DFT results

We ran r2SCAN on the (112) surface of Fe5Si2B in I4/mcm and found that its surface energy σ is 2.0 J m⁻².

When the (001) surface of Hf4ZrN4 in I4/m is calculated with r2SCAN, the surface energy σ is 1.7 J m⁻².